{"compound": "CoHf₃", "space_group": "No. 63", "method": "DFT (r2SCAN)", "DOS within ~0.4 eV of EF [states/eV per atom]": 1.113}
{"compound": "Zn₉Hf₂Sc", "space_group": "No. 12", "system": "Ga incorporated on the Zn sublattice (Ga_{Zn}) (site 2 of 3), 1 in 27", "method": "N12", "DOS within ~0.4 eV of EF [states/eV per atom]": 0.638}
{"compound": "Al₂Ta₅TiC₄", "space_group": "No. 156", "system": "Ge incorporated on the Al sublattice (Ge_{Al}) (next to 6 Al and 6 Ta), 1 in 8", "method": "DFT (PBEsol)", "DOS within ~0.4 eV of EF [states/eV per atom]": 0.291}
{"compound": "SnSTe", "space_group": "No. 160", "system": "Ga incorporated on the Sn sublattice (Ga_{Sn}) (3-fold site), 1 in 8", "method": "hybrid DFT (HSE06)", "DOS within ~0.4 eV of EF [states/eV per atom]": 0.214}
{"compound": "Rh₅Y₂P₂", "space_group": "No. 123", "method": "DFT (LDA)", "DOS within ~0.4 eV of EF [states/eV per atom]": 0.483}
{"compound": "AlFeSi", "space_group": "No. 107", "method": "HSE12s", "DOS within ~0.4 eV of EF [states/eV per atom]": 0.199, "DOS spin polarization near EF [%]": 5.61, "largest local magnetic moment (spin contribution) [μ_B]": 1.799}
{"compound": "Ta5In", "space_group": "C2/m", "method": "DFT (r2SCAN)", "DOS within ~0.4 eV of EF [states/eV per atom]": 0.794}
{"compound": "ordered Si₁.₅Ge₀.₅C", "space_group": "No. 31", "system": "neutral antisite Si on the Ge sublattice (Si_{Ge}), 24-atom cell", "method": "DFT (r2SCAN)", "DOS within ~0.4 eV of EF [states/eV per atom]": 0.107}
{"compound": "Ti5Co", "space_group": "P63/mmc", "method": "DFT (LDA)", "DOS within ~0.4 eV of EF [states/eV per atom]": 1.219}
{"compound": "Al₉PdAg₅", "space_group": "No. 146", "method": "TM", "DOS within ~0.4 eV of EF [states/eV per atom]": 0.276}
{"compound": "InZr₄C₂S", "space_group": "No. 187", "system": "neutral vacant S site (Va_{S}), 32-atom cell", "method": "DFT (PBEsol)", "DOS within ~0.4 eV of EF [states/eV per atom]": 0.312}
{"compound": "AuPd₃Te₈", "space_group": "No. 12", "system": "As incorporated on the Au sublattice (As_{Au}), 1 in 4", "method": "r2SCAN+SOC", "DOS within ~0.4 eV of EF [states/eV per atom]": 0.477}
{"compound": "AuPd₅Sr₈", "space_group": "No. 82", "system": "Ag incorporated on the Pd sublattice (Ag_{Pd}) (site 1 of 2), 5% Ag", "method": "DFT (PBEsol)", "DOS within ~0.4 eV of EF [states/eV per atom]": 0.451}
{"compound": "Cd₃S₂Se", "space_group": "No. 71", "system": "neutral vacant Cd site (Va_{Cd}) (site 1 of 2), 30-atom cell", "method": "DFT (PBEsol)", "DOS within ~0.4 eV of EF [states/eV per atom]": 0.442}
{"compound": "Mo3VS3Se5", "space_group": "P3m1", "system": "Sb substituting for Se (site 4 of 5), 1 in 15", "method": "r2SCAN+D3(BJ)", "DOS within ~0.4 eV of EF [states/eV per atom]": 0.292, "largest local magnetic moment (spin contribution) [μ_B]": 1.002}
{"compound": "RhTa₅", "space_group": "No. 123", "method": "r2SCAN+rVV10", "DOS within ~0.4 eV of EF [states/eV per atom]": 0.770}
{"compound": "ZrHfCN", "space_group": "No. 119", "system": "B incorporated on the C sublattice (B_{C}), 1 in 8", "method": "mBEEF", "DOS within ~0.4 eV of EF [states/eV per atom]": 0.233}
{"compound": "Sc3O", "space_group": "P63/mcm", "system": "neutral O vacancy, 24-atom cell", "method": "DFT (LDA)", "DOS within ~0.4 eV of EF [states/eV per atom]": 1.227}
{"compound": "Ce₂Si₇", "space_group": "No. 65", "system": "Sn incorporated on the Si sublattice (Sn_{Si}) (4-fold site), 1 in 28", "method": "BEEF-vdW", "DOS within ~0.4 eV of EF [states/eV per atom]": 1.180}
{"compound": "A15 PtMo₃", "space_group": "No. 223", "system": "Cu incorporated on the Pt sublattice (Cu_{Pt}), 1 in 8", "method": "DFT (r2SCAN)", "DOS within ~0.4 eV of EF [states/eV per atom]": 0.919}
{"compound": "Zn₈PdZr₃", "space_group": "No. 8", "system": "neutral vacant Zr site (Va_{Zr}) (next to 3 Pd, 12 Zn and 1 Zr), 36-atom cell", "method": "DFT (LDA)", "DOS within ~0.4 eV of EF [states/eV per atom]": 0.615}
{"compound": "ZnIr₂Y₃Mg₃", "space_group": "No. 157", "system": "neutral vacant Y site (Va_{Y}), 27-atom cell", "method": "hybrid DFT (HSE06)", "DOS within ~0.4 eV of EF [states/eV per atom]": 0.517}
{"compound": "In₄Mg₉", "space_group": "No. 87", "system": "neutral vacant Mg site (Va_{Mg}) (site 1 of 3), 39-atom cell", "method": "DFT (r2SCAN)", "DOS within ~0.4 eV of EF [states/eV per atom]": 0.372}
{"compound": "SnAg₄Sr₂Ge₃", "space_group": "No. 115", "system": "neutral antisite Ge on the Ag sublattice (Ge_{Ag}) (site 3 of 3), 30-atom cell", "method": "hybrid DFT (HSE06)", "DOS within ~0.4 eV of EF [states/eV per atom]": 0.336}
{"compound": "CrRu2Zn", "space_group": "P4/mmm", "method": "HSEsol", "DOS within ~0.4 eV of EF [states/eV per atom]": 0.447}
{"compound": "NiZnGa", "space_group": "P42/mmc", "system": "Fe substituting for Ni, 12.5% Fe", "method": "DFT (LDA)", "DOS within ~0.4 eV of EF [states/eV per atom]": 0.403}
{"compound": "In₃AsSb₂", "space_group": "No. 12", "method": "r2SCAN+D4", "DOS within ~0.4 eV of EF [states/eV per atom]": 0.339}
{"compound": "ScHfPtPd", "space_group": "F-43m", "system": "neutral Pd vacancy, 32-atom cell", "method": "hybrid DFT (HSE06)", "DOS within ~0.4 eV of EF [states/eV per atom]": 0.594}
{"compound": "EuMg2Sb2", "space_group": "P-3m1", "system": "Yb substituting for Eu, 1 in 6", "method": "DFT (PBEsol)", "DOS within ~0.4 eV of EF [states/eV per atom]": 1.692, "DOS spin polarization near EF [%]": 70.01, "net spin magnetization integrated over the cell [μ_B]": 34.99, "largest local magnetic moment (spin contribution) [μ_B]": 6.836}
{"compound": "Ru", "system": "neutral interstitial Ru (Ruᵢ), 36-atom cell", "method": "DFT (PBEsol)", "DOS within ~0.4 eV of EF [states/eV per atom]": 0.827}
{"compound": "Cr₂LaSi₂C", "space_group": "No. 123", "system": "Mn incorporated on the Cr sublattice (Mn_{Cr}), 1 in 8", "method": "hybrid DFT (HSE06)", "DOS within ~0.4 eV of EF [states/eV per atom]": 0.298, "DOS spin polarization near EF [%]": 25.10, "net spin magnetization integrated over the cell [μ_B]": 18.55, "largest local magnetic moment (spin contribution) [μ_B]": 3.421}
{"compound": "CrTiC₂", "space_group": "No. 194", "method": "DFT (PBEsol)", "DOS within ~0.4 eV of EF [states/eV per atom]": 0.223}